transition-state theory on rev-vdW-DF2//r2SCAN+rVV10 (no better than guessing on published processes) predicts that the initial uptake of methoxo(methyl)bis(methylcyclopentadienyl)hafnium with no inhibitor on bare Cu(111) vs. β-Si₃N₄(0001) (6.0 nm⁻² OH, 6.0 nm⁻² NH) (precursor partial pressure 10 Pa) (remark: this method missed its lab check on sticking probabilities; first steps on ideal surfaces, not a film's selectivity; the limits are for a further step that takes 1 s or no time; the slab has a lower form; this approach missed its lab check on selectivity; uptake on Cu(111) may be too high; uptake on hydroxylated Si3N4 may be too low) has a lower bound on log₁₀(r_Cu(111)/r_Si₃N₄) for hydroxylated Si₃N₄ at 150 °C of -7.8, a lower bound on log₁₀(r_Cu(111)/r_Si₃N₄) for hydroxylated Si₃N₄ at 250 °C of -6.7, a lower bound on log₁₀(r_Cu(111)/r_Si₃N₄) for hydroxylated Si₃N₄ at 350 °C of -5.8, an upper-bound estimate of the decadic logarithm of the uptake-rate ratio of Cu(111) to hydroxylated Si₃N₄ at 150 °C of 0.5, an upper-bound estimate of the decadic logarithm of the uptake-rate ratio of Cu(111) to hydroxylated Si₃N₄ at 250 °C of 0.0 and an upper-bound estimate of the decadic logarithm of the uptake-rate ratio of Cu(111) to hydroxylated Si₃N₄ at 350 °C of -0.2.